DFT results

We ran ωB97M-V//r2SCAN+rVV10 on the reaction O-Hf(MeCp)2(OMe)* + H2O + H2O → O-Hf(MeCp)2(OH)* + MeOH + H2O (co-reactant's ligand exchange; following O-H* + Hf(MeCp)2Me(OMe) → O-Hf(MeCp)2(OMe)* + CH4; the grafted Hf is bonded to one O of the surface) on α-cristobalite SiO2(101) with 4.9 single silanols per nm² (1.63 nm² cell) (remark: not checked against measurements) and found that its pre-reaction co-adsorption energy of both molecules, negative for binding is -1.14 eV, its reaction energy from separated reactants to separated products is 0.36 eV, its energy of reaction from isolated reactants to isolated products, at the best site identified is -0.03 eV, its reaction energy from separated reactants to adsorbed products, before desorption is -0.45 eV and its energy cost of releasing both volatile products from the surface into the gas phase is 0.81 eV.
When the etch step (*Si)2(*SiH)Si(OH) + H2O(g) + H2O(g) → (*Si)2Si(OH)2 + *SiH2 + H2O(g) (H2O breaking the Si-Si dimer bond, with a second H2O as the proton's relay) on silicon (100)-(2×1) with a single hydrogen on each dimer atom (1.18 nm² surface cell) is calculated with ωB97M-V//r2SCAN+rVV10 with a CCSD(T) cluster correction (remark: not checked against measurements), the E_coads of both molecules before reaction (negative if bound) is -0.80 eV, the reaction energy from the separated reactants to the separated products is -1.09 eV, the reaction energy from the separated reactants to the adsorbed products, before desorption is -1.34 eV and the desorption energy of the product molecule is 0.25 eV.
We ran r2SCAN+rVV10 on the etch step (*N)2(*NH)SiF + HF(g) + H2O(g) → (*N)2SiF2···*NH2 + H2O(g) (HF adding across the Si-N back bond (to *NH), with H2O as the proton's relay) on F/NH-terminated β-Si₃N₄(0001) (6.0 F/nm², 6.0 NH/nm²) (1.50 nm² surface cell) (remark: not checked against measurements) and found that its E_coads (both molecules before reaction, negative when bound) is -1.07 eV, its reaction energy from separated reactants to separated products is 0.14 eV, its reaction energy from separated reactants to adsorbed products is -0.23 eV and its desorption energy E_des of the volatile product is 0.37 eV.